Simulation summary

We ran PBE0-D3(BJ)/SMD//B3LYP-D4 with no outer waters on the aqueous conversion of [Ca(C2O4)(H2O)6] (dodecahedral, singlet, ligand bound by 2 carboxyl O) to [Ca(C2O4)(H2O)5] (pentagonal bipyramidal, singlet, ligand bound by 2 carboxyl O) (balanced by liquid water; ligand, in any protonation state: oxalate) (remark: not checked against measurements) and found that its standard Gibbs energy change (ΔG°, 25 °C) is -11.8 kJ/mol.

We ran ωB97M-V//ωB97X-D3(BJ) on the gas-phase dissociative ionization e⁻ + TeH(NMe2) → Te(NMe2) + H⁺ + 2 e⁻ (remark: not checked against measurements) and found that its 0 K thermochemical limit for the reaction is 15.97 eV.

We ran PBE0-D3(BJ) on the gas-phase reaction Co(nacnac)2 → Co(nacnac) + nacnac (nacnac: N,N'-dimethyl-2,4-pentanediiminato) and found that its reactant Co-N distance to the leaving group is 1.955 angstrom, its total bond order to the leaving ligand (Wiberg-Mayer analysis) is 0.74, its Bader charge of the leaving ligand in the reactant is -0.62 e and its ΔE_elec for dissociation into unrelaxed fragments is 502 kJ/mol.

When the reaction Zn (adatom) + Ga (top layer) → Zn (top layer) + Ga (adatom) (an adatom's exchange into the top layer) on clean GaAs(110) (1.35 nm² cell) is calculated with r²SCAN+rVV10 (remark: not checked against measurements), the energy barrier is 1.12 eV and the reverse reaction barrier is 0.97 eV.

When the isolated neutral Se–Re diatomic system (lowest state found, E(AB) − E(A) − E(B)) is calculated with scalar-relativistic ωB97M-V (remark: not checked against measurements), the interatomic potential energy U(r) at r = 0.8 Å is 517.9 eV and the interatomic potential energy U(r) at r = 0.9 Å is 318.6 eV.

When H2 adsorbed on amorphous WO3 with 4.1 OH per nm² (a model of tungsten's native oxide), carrying the product of O-H* + MoO2Cl2 → O-MoO2Cl* + HCl (surface cell area 1.46 nm²) is calculated with optB88-vdW//r²SCAN+rVV10 (remark: not checked against measurements; one patch of a glass that a learned potential made; the precursor's own reaction is doubtful), the adsorption energy for molecular (undissociated) adsorption, negative if favourable is -0.05 eV.

We ran transition-state theory on optB88-vdW//r²SCAN+rVV10 (no better than guessing on published processes) on the initial uptake of (cyclopentadienyl)tris(dimethylamido)hafnium after the inhibitor pyrrole (100 Pa; a full layer wherever it stays) on clean copper (111) versus OH-terminated amorphous HfO2 (6.7 OH/nm²) (under 10 Pa of precursor) (remark: r2SCAN+rVV10 missed its lab check on sticking probabilities; first steps on ideal surfaces, not a film's selectivity; one patch of a glass that a learned potential made; this approach missed its lab check on selectivity; uptake on Cu(111) is rough; uptake on HfO2 is rough) and found that its log10 uptake rate on Cu(111) minus log10 uptake rate on HfO2 at 150 °C is -0.1.

We ran DD-PBE0 on HSE06 geometries on F on C's site in C (Fd-3m) (charge +2, spin 1/2, about C3v symmetry, nucleus: C with 3 C at 1.47 to 1.48 Å, with the most spin, mean of 3 alike) and found that its isotropic ¹³C hyperfine coupling constant is 43.1 MHz, its ¹³C anisotropic hyperfine parameter b (A∥ = a + 2b) is 29.0 MHz and its Voronoi spin population of the atom is 0.241 electrons.

When a Hf atom (bonded to 5 O at 1.99 to 2.13 Å; 2.1 Å from the defect's centre; 3.1 Å into the monoclinic HfO2(010) from the electrode's outer plane) at an O vacancy (1.6 Å into the monoclinic HfO2(010) from the electrode's outer plane) in a stack of monoclinic HfO2(010) between TiN(001) electrodes with 7.5 more O per nm² is calculated with LAK ΔSCF on r²SCAN geometries (remark: atoms' shifts narrowly missed their lab check; one small model of the interface; a lower structure may be missing; a final state screened by an electron from the metal, up to 1 eV under the poorly screened one; the oxide's binding energies are probably too high), the offset of the solid's Fermi-referenced Hf 4f binding energy from the vacuum-referenced Hf 4f ionization energy of gaseous HfF4 is -8.54 eV.

When wurtzite AlN with 8.33% Zn and 8.33% Si on the cation sublattice ((0001) layer biaxially strained by +3%, one quasi-random Al40Zn4Si4N48 structure, one polar domain) is calculated with LDA (remark: not checked against measurements), the piezoelectric stress constant e33 is 2.23 C/m2, the piezoelectric stress constant e31 is -0.47 C/m2, the piezoelectric stress constant e15 is -0.17 C/m2 and the effective e31 of a clamped film is -1.35 C/m2.

We ran harmonic transition-state theory on RPBE//rev-vdW-DF2 on the reaction Ni(tmeda)Cl* → Ni(tmeda)* + Cl* on Ni-terminated δ-Ni2Si(100) (axes b < a < c) (tmeda: tetramethylethylenediamine) and found that its log10 of the rate constant of the forward reaction in s⁻¹ at 200 °C is 12.5, its log10 of the rate constant of the forward reaction in s⁻¹ at 300 °C is 12.5, its log10 of the rate constant of the forward reaction in s⁻¹ at 400 °C is 12.4 and its 300 °C reverse rate constant per site at unit coverages, log10(k/s⁻¹) is 8.7.

We ran r2SCAN on an In atom (neighbours O at 2.10, 2.11, 2.12, 2.18 and 2.29 Å; nearest metal Ga at 3.22 Å; 3.1 Å from the defect) at an O vacancy (charge +1; the missing O was bonded to 1 In and 2 Ga; nearest metals In at 2.1 Å, Ga at 2.3 Å, Ga at 2.4 Å, In at 3.1 Å and Ga at 3.5 Å) in amorphous In-Ga oxide (In:Ga = 1:2) (remark: a learned potential made the glass; this form is never the stable one in HSE06) and found that its local s spin magnetization inside the PAW sphere is 0.005 electrons, its p-projected spin density integrated over the atomic PAW sphere is 0.001 electrons and its d spin density integrated over the atom's PAW sphere is 0.001 electrons.

When interstitial Cl in CuAu-I ordered InGaAs2 (P-4m2) (an ordered alloy, in the lowest form on its migration path) is calculated with HSE06 (remark: a rival form or path lies close; not checked against measurements), the relaxation volume in charge state +1 with the Fermi level at the valence band maximum is 26.6 Å3 and the relaxation volume of the defect with charge +1, electron chemical potential at the CBM is 43.2 Å3.

When single Na atom on a suspended 1T-PtSe2 monolayer containing a single Pt vacancy (as adsorbed, bottom-side approach) is calculated with r²SCAN+rVV10, the Bader charge of Na is 0.88 e, the Hirshfeld moment on Na is 0.00 Bohr magnetons, the net spin moment is 1 Bohr magnetons and the nearest-neighbor Na–Pt distance is 2.95 angstrom.

We ran LAK on r²SCAN geometries on an O atom (bonded to 2 In and 2 Ga; 3.34 Å from the defect) at interstitial H (charge -1; as H on metal; nearest metals In at 1.9 Å, In at 2.0 Å, Zn at 2.8 Å, In at 2.9 Å and Ga at 3.2 Å) in amorphous indium gallium zinc oxide with an atomic ratio of In:Ga:Zn = 1:4:1 (remark: such values missed their lab check; a learned potential made the glass; usually not the lowest form at this charge) and found that its C_Q (e²qQ/h) of ¹⁷O is -3.04 MHz.

When the reaction CNH* → NH* + C* on Si-terminated TiSi(210) (axes b < c < a) is calculated with RPBE//rev-vdW-DF2 (remark: not checked against measurements; the surface itself rearranges), the energy of reaction with all species adsorbed separately is -0.36 eV.